harmonic transition-state theory on RPBE//rev-vdW-DF2 gives the reaction Ru(C2H5)Cp(CO)2* → Ru(C2H4)Cp(CO)2* + H* on Ru(0001) precovered with 7.5 NH per nm² (1.59 nm² cell) (remark: may be too fast, as any rise to the separated fragments isn't counted; the reactant is unbound in this method, so this means little) a log₁₀ of the forward rate constant k_f (s⁻¹) at 200 °C of -0.6, a log₁₀ of the forward rate constant k_f (s⁻¹) at 300 °C of 1.5 and a log₁₀ of the forward rate constant k_f (s⁻¹) at 400 °C of 3.1.
harmonic transition-state theory on optB88-vdW//rev-vdW-DF2 gives the reaction CH3CH2CHCH2* → CH3CHCHCH2* + H* on Mo(110) (remark: the same calculation in rev-vdW-DF2 missed its lab check on barriers) a log₁₀ of the forward rate constant k_f (s⁻¹) at 200 °C of 10.4, a log₁₀ of the forward rate constant k_f (s⁻¹) at 300 °C of 11.0, a log₁₀ of the forward rate constant k_f (s⁻¹) at 400 °C of 11.5, a log10 of the site-normalized backward rate constant in s⁻¹ at unit coverages, 300 °C of 5.8 and a log₁₀ of the surface reaction probability per collision from the gas phase at 300 °C of 0.0.